{"formula": "B4 ZnO", "case": "complex formed by a Zn-site vacancy and a Sn-on-Zn substitution (V(Zn)–Sn(Zn)), charge +1, spin 1/2, about C1 symmetry, nucleus: Zn with 4 O at 1.93 to 2.01 Å, 2.01 Å from the atom with the most spin", "xc": "r2SCAN on HSE06 geometries", "eQV_zz/h (⁶⁷Zn) [MHz]": 11.1, "integrated spin magnetization in the atom's Voronoi volume [electrons]": 0.014}
{"formula": "InGaZnO4", "sg": "P2/m", "case": "Zn-site vacancy (V(Zn)), Ga and Zn ordered in rows, charge +1, spin 1/2, about C1 symmetry, nucleus: Zn with 5 O at 1.95 to 2.21 Å, 2.87 Å from the atom with the most spin", "xc": "r2SCAN on HSE06 geometries", "remark": "the state is in doubt", "eQV_zz/h (⁶⁷Zn) [MHz]": 29.8, "integrated spin magnetization in the atom's Voronoi volume [electrons]": 0.015}